Nb$_{2}$MoTe$_{6}$ in C2/m | r²SCAN+rVV10 (remark: doubtful) | density of states within about 0.2 eV of the Fermi level: 0.295 states/eV per atom
NbWMoCo5 in Amm2 | optB88-vdW | density of states within about 0.2 eV of the Fermi level: 1.060 states/eV per atom | spin polarisation near the Fermi level: 5.28 % | largest spin moment on one atom: 0.409 μB
Rh$_{4}$NiPt$_{5}$ in P3m1, in the Rh$_{4}$NiCu$_{5}$ lattice | HSE06 | density of states within about 0.2 eV of the Fermi level: 0.463 states/eV per atom | spin polarisation near the Fermi level: -41.41 % | largest spin moment on one atom: 1.461 μB
TiIr2Al in Fm-3m | LAK | density of states within about 0.2 eV of the Fermi level: 1.222 states/eV per atom | mean Fermi velocity: 2.052 10⁵ m/s
ordered Hf$_{0.5}$Zr$_{0.5}$Si in P4/mmm, uniaxial [100] strain of +2% | LDA | density of states within about 0.2 eV of the Fermi level: 0.255 states/eV per atom | mean Fermi velocity: 3.749 10⁵ m/s
Ti2MoSe2Te4 in P3m1 | LDA | density of states within about 0.2 eV of the Fermi level: 0.549 states/eV per atom
Y$_{2}$CoPt in P4/mmm, in the Y$_{2}$CoNi lattice | GGA-PBEsol | density of states within about 0.2 eV of the Fermi level: 0.572 states/eV per atom | mean Fermi velocity: 4.921 10⁵ m/s | spin polarisation near the Fermi level: -10.14 % | shear modulus (Hill average): 46.93 GPa | Young's modulus (Hill average): 125.8 GPa | elastic constant C11: 193.3 GPa
Ir4AuSn5 in P4/mmm, on the lattice of Co4AuSn5 | GGA-PBEsol (remark: doubtful) | density of states within about 0.2 eV of the Fermi level: 0.647 states/eV per atom
Sn$_{6}$Si$_{3}$C in I$\bar{4}$m2, at 2 GPa | r²SCAN (remark: doubtful) | density of states within about 0.2 eV of the Fermi level: 0.172 states/eV per atom
HgAsP in C2, uniaxial [010] strain of -3.6% | LDA | density of states within about 0.2 eV of the Fermi level: 0.216 states/eV per atom
Y2C electride in R-3m, +1.5% biaxial strain in the (10-10) plane | BEEF-vdW | density of states within about 0.2 eV of the Fermi level: 0.897 states/eV per atom | mean Fermi velocity: 2.142 10⁵ m/s | energy relative to the unstrained cell: 3.984 meV/atom | mean in-plane stress, positive in tension: 1.819 GPa
NiCr2S4 in C2/m | WC | density of states within about 0.2 eV of the Fermi level: 0.484 states/eV per atom | spin polarisation near the Fermi level: 42.26 % | largest spin moment on one atom: 2.372 μB [expt.: ordered moment = 2 μB (monoclinic, for Cr, neutron diffraction)]
Au$_{7}$Li in I4/mmm | GGA-PBEsol | density of states within about 0.2 eV of the Fermi level: 0.264 states/eV per atom | shear modulus (Hill average): 31.96 GPa | Young's modulus (Hill average): 89.54 GPa | elastic constant C11: 178.6 GPa | elastic constant C12: 139.2 GPa | elastic constant C13: 135.0 GPa
Mn$_{3}$Co$_{4}$Sn$_{2}$ in P$\bar{3}$m1 | GGA-PBEsol | density of states within about 0.2 eV of the Fermi level: 0.473 states/eV per atom | spin polarisation near the Fermi level: 42.16 % | largest spin moment on one atom: 3.131 μB
FeCoNi$_{2}$ in Pmm2, shear strain of +2.25% between the [001] and [100] directions | GGA-PBEsol | density of states within about 0.2 eV of the Fermi level: 0.734 states/eV per atom | spin polarisation near the Fermi level: -56.32 % | largest spin moment on one atom: 2.731 μB | energy relative to the unstrained cell: 2.809 meV/atom | shear stress: 3.758 GPa
Rh$_{3}$Zn$_{2}$Bi in P$\bar{3}$m1 | rSCAN | density of states within about 0.2 eV of the Fermi level: 0.495 states/eV per atom